Calculated properties

## monoclinic Rb2H2Te (space group C2/c)
PET-OMAD-S (machine-learned potential) results
remark: without LO-TO splitting
top optical phonon: 4078 cm-1

## Sr2AlO4 (space group I4/mmm)
PBEsol results
remark: without LO-TO splitting
top optical phonon: 646 cm-1

## Pd2Zn3Al2 (space group C2/m)
PET-OMat-S (machine-learned potential) results
remark: without LO-TO splitting
top optical phonon: 341 cm-1

## Hf2IrSi2 (space group Immm)
PBEsol results
remark: without LO-TO splitting
top optical phonon: 472 cm-1

## hexagonal Nb4AuAlC2 (space group P-6m2)
PET-OMat-S (machine-learned potential) results
remark: without LO-TO splitting
top optical phonon: 637 cm-1

## monoclinic Hf3VSe6Te2 (space group Pm)
rVV10 results
remark: without LO-TO splitting
top optical phonon: 219 cm-1

## tetragonal Hf2Au3Cu (space group P4mm)
PET-MAD-S 1.6 (machine-learned potential) results
remark: without LO-TO splitting
top optical phonon: 171 cm-1

## trigonal Sr2RhGa6 (space group P-3m1)
PET-MAD-S 1.6 (machine-learned potential) results
remark: without LO-TO splitting
top optical phonon: 198 cm-1

## rhombohedral Ca3Ag7Zn2 (space group R-3m)
PBEsol results
remark: without LO-TO splitting
top optical phonon: 224 cm-1

## Ti4InGeN2 (space group P-6m2)
PET-OMAD-S (machine-learned potential) results
remark: without LO-TO splitting
top optical phonon: 599 cm-1

## tetragonal Ta3W4Mo (space group P4/mmm)
PBEsol results
remark: without LO-TO splitting
top optical phonon: 256 cm-1

## monoclinic RhAsP (space group P2_1)
PET-OMat-S+D3(BJ) (machine-learned potential) results
remark: without LO-TO splitting
top optical phonon: 452 cm-1

## orthorhombic PtSiS (space group Pca2_1)
PBEsol results
remark: without LO-TO splitting
top optical phonon: 443 cm-1

## tetragonal PtIn5 (space group I4/mcm)
PBEsol results
remark: without LO-TO splitting
top optical phonon: 179 cm-1

## tetragonal BaPdGeSi2 (space group I4mm)
rev-vdW-DF2 results
remark: without LO-TO splitting
top optical phonon: 288 cm-1

## orthorhombic GaAl4P4As (space group Imm2)
PBEsol results
remark: without LO-TO splitting
top optical phonon: 440 cm-1

## hexagonal BaCu2Al (space group P6_3/mmc)
PBEsol results
remark: without LO-TO splitting
top optical phonon: 322 cm-1

## orthorhombic KNaC2 (space group Pnma)
PET-OMAD-S (machine-learned potential) results
remark: without LO-TO splitting
top optical phonon: 1851 cm-1

## trigonal BaCaCu2Si2 (space group P-3m1)
PBEsol results
remark: without LO-TO splitting
top optical phonon: 305 cm-1

## rhombohedral HgSnBi2 (space group R-3m)
PBEsol results
remark: without LO-TO splitting
top optical phonon: 108 cm-1

## orthorhombic Mg2FeGa3 (space group Cmcm)
PBEsol results
remark: without LO-TO splitting
top optical phonon: 301 cm-1

## ScTi2Co3 (space group P4/mmm)
PBEsol results
remark: without LO-TO splitting
top optical phonon: 299 cm-1

## tetragonal Ti3WNi2 (space group P4/mmm)
EAM (force field) results
remark: doubtful: it relaxed to a cell whose proportions differ from the given one's by over 8%; without LO-TO splitting
top optical phonon: 264 cm-1

## Ca3La4 (space group I4/mmm)
MACE-MPA-0 (machine-learned potential) results
remark: without LO-TO splitting
top optical phonon: 144 cm-1